* FeNa3O3 (space group P21/c): r2SCAN+U elastic stiffness constant C46 -4.5 GPa
* ScNiAl4 (space group Cmcm): r2SCAN unscreened Drude plasma energy 4.28 eV, minimum unscreened plasma energy over polarizations 2.66 eV, lowest plasmon excitation energy 15.89 eV, solar absorptance at zero transmittance 38 %, daylight transmission at 10 nm thickness 16 %, hyperbolic window width 0.00 eV